First-principles data

MgSn2Br6 (P-31m), neutral antisite Mg on the Sn sublattice, 27-atom cell | DFT (LDA) | average displacement of first-nearest-neighbor atoms away from the defect site: -0.246 Å | greatest distance moved by any host atom: 0.247 Å